DFT results

PBEsol ΔSCF on r2SCAN+rVV10 geometries run on bare Ru(0001) slab, surface Ru atom (bonded to 9 Ru, and to 2 C of the adsorbate; 0.2 Å above the adsorbate-free surface's top heavy atom) beside intact adsorbed 1,3-dimethylimidazol-2-ylidene, surface concentration Γ = 0.99 nm⁻² (remark: its lab check passed, but had no case like this) finished: Fermi-referenced Ru 3d5/2 XPS binding energy calibrated to a single measured peak = 279.71 eV, binding energy offset of the ruthenium 3d5/2 photoemission peak from the substrate's own peak = -0.28 eV